Computed values

crystal	system	theory	remark	E_act (adsorbed reactants → TS) [eV]	ΔE_TS (vs. separated reactants) [eV]	activation barrier for the reverse reaction, starting from the adsorbed products [eV]	effective barrier with desorption included (largest climb from any state to a later one along the reaction path) [eV]
α-cristobalite SiO2(101) surface with 4.9 single silanol groups/nm²	reaction Zr-O-H* + Sn(NMe2)4 → Zr-O-Sn(NMe2)3* + HNMe2 (next cycle's ligand exchange; following O-H* + ZrCl4 → O-ZrCl3* + HCl and then O-ZrCl3* + H2O → O-ZrCl2(OH)* + HCl and then O-ZrCl2(OH)* + H2O → O-ZrCl(OH)2* + HCl and then O-ZrCl(OH)2* + H2O → O-Zr(OH)3* + HCl; the grafted Zr is bonded to one O and one OH of the surface), 1.63 nm² cell	rev-vdW-DF2//r²SCAN+rVV10	r2SCAN+rVV10 missed its lab check on barriers; a barrierless path may exist	0.02	-1.49	0.61	1.06